a-HfSiO$_4$/LaNi interface | r2SCAN (remark: a learned potential made the glass; this method failed a lab check: effective work function on HfO₂) | effective gate work function φ$_m$,eff: 3.72 eV
Re3Hf on amorphous HfO2 | r2SCAN (remark: a learned potential made the glass; this method failed a lab check: effective work function on HfO₂) | effective gate work function φ$_m$,eff: 3.78 eV
AuPt on amorphous Al2O3 | r2SCAN (remark: a learned potential made the glass; this method failed a lab check: effective work function on HfO₂) | effective gate work function φ$_m$,eff: 5.16 eV
a-HfO$_2$/Mg$_3$Ca interface | r2SCAN (remark: a learned potential made the glass; this method failed a lab check: effective work function on HfO₂) | effective gate work function φ$_m$,eff: 3.27 eV
a-HfSiO$_4$/PtY interface | r2SCAN (remark: a learned potential made the glass; this method failed a lab check: effective work function on HfO₂) | effective gate work function φ$_m$,eff: 3.67 eV
a-ZrO$_2$/CaPt interface | r2SCAN (remark: a learned potential made the glass; this method failed a lab check: effective work function on HfO₂) | effective gate work function φ$_m$,eff: 3.63 eV
Sb3Ba on amorphous SiO2 | r2SCAN (remark: a learned potential made the glass) | effective gate work function φ$_m$,eff: 3.21 eV | vacuum work function of the electrode cleaved from the insulator: 2.28 eV | unrelaxed W$_{ad}$: 0.804 J m-2
a-HfO$_2$/Hf$_3$Pt interface | r2SCAN (remark: a learned potential made the glass; this method failed a lab check: effective work function on HfO₂) | effective gate work function φ$_m$,eff: 3.40 eV
La3Au on amorphous Al2O3 | r2SCAN (remark: a learned potential made the glass; this method failed a lab check: effective work function on HfO₂) | effective gate work function φ$_m$,eff: 3.40 eV
a-SiO$_2$/Ir interface | r2SCAN (remark: a learned potential made the glass) | effective gate work function φ$_m$,eff: 4.88 eV | vacuum work function of the electrode cleaved from the insulator: 5.23 eV | unrelaxed W$_{ad}$: 0.591 J m-2
HfPt on amorphous Al2O3 | r2SCAN (remark: a learned potential made the glass; this method failed a lab check: effective work function on HfO₂) | effective gate work function φ$_m$,eff: 3.95 eV
a-SiO$_2$/BaBi interface | r2SCAN (remark: a learned potential made the glass) | effective gate work function φ$_m$,eff: 3.06 eV | vacuum work function of the electrode cleaved from the insulator: 2.25 eV | unrelaxed W$_{ad}$: 1.36 J m-2